Computed values

- wurtzite ZnO with Be on 25% of the cation sites, (0001) film at +2% biaxial strain, one quasi-random Zn36Be12O48 cell: HSE06 on r²SCAN+rVV10 geometries (remark: this method missed its lab check) theoretical bandgap (counting any defect levels) 3.40 eV
- polar orthorhombic (space group No. 29) HfO2 co-substituted with La (3.12% of cation sites) and Al (3.12% of cation sites) plus compensating O-site vacancies (1.56% of O sites), stress-free, one quasi-random Hf30LaAlO63 cell, uniform polarization reversal with oxygen crossing the cation planes, through Pbcm: HSE06 on r²SCAN+rVV10 geometries theoretical bandgap (at the transition state) 5.10 eV
- wurtzite GaN with Ca on 4.17% of the cation sites and Ti on 4.17% of the cation sites, stress-free, one quasi-random Ga44Ca2Ti2N48 cell, lowest unconstrained path found for polarization reversal in 48 formula units: HSE06 on r²SCAN+rVV10 geometries theoretical bandgap (at the transition state) 3.05 eV
- monoclinic (P21/c) ZrO2 with La on 6.25% of the cation sites, Ce on 3.12% of the cation sites and compensating vacancies on 1.56% of the O sites, stress-free, one quasi-random Zr29La2CeO63 cell: HSE06 (remark: not checked against measurements) theoretical bandgap (counting any defect levels) 3.79 eV
- zb-GaN:Gd with Gd on 4.17% of cation sites, stress-free, one quasi-random Ga46Gd2N48 cell: r²SCAN+rVV10 (remark: the same calculation in HSE06 missed its lab check; 4f levels left out) theoretical bandgap (counting any defect levels) 2.20 eV
- 4-layer stack of BN in Ab Ca Ac Cb stacking, sites lettered from the bottom, anions in capitals: r²SCAN+rVV10 (remark: not checked against measurements) theoretical bandgap 4.94 eV
- Yb-doped monoclinic Hf0.5Zr0.5O2 (P21/c) with Yb on 18.8% of cation sites and charge-compensating vacancies on 4.69% of O sites, stress-free, one quasi-random Hf13Zr13Yb6O61 cell: HSE06 (remark: not checked against measurements; the monoclinic phase is strongly distorted; 4f levels left out) theoretical bandgap (counting any defect levels) 5.27 eV
- wurtzite GaN with Sc on 50% of the cation sites, (0001) film at 0% biaxial strain, one quasi-random Ga24Sc24N48 cell: r²SCAN (remark: the same calculation in HSE06 missed its lab check) theoretical bandgap (counting any defect levels) 3.11 eV